Simulation summary

monoclinic Bi<sub>7</sub>GeZr<sub>4</sub> (space group Pm) was studied in DFT-LDA (remark: doubtful: it includes the strain energy of another functional's geometry), where its ΔE<sub>f</sub> equals -0.38 eV/atom.
Ca3YCrO6 (space group R-3c) was studied in PBE+U, where its ΔE<sub>f</sub> equals -3.21 eV/atom.
monoclinic Mo<sub>2</sub>N<sub>5</sub>Nb<sub>3</sub> (space group C2/m) was studied in RPBE (remark: doubtful: it includes the strain energy of another functional's geometry), where its ΔE<sub>f</sub> equals -0.67 eV/atom.
Within r2SCAN+D3(BJ), rhombohedral AlAsBSb (space group R3m) (remark: doubtful: it includes the strain energy of another functional's geometry) is found to have a ΔE<sub>f</sub> of -0.05 eV/atom.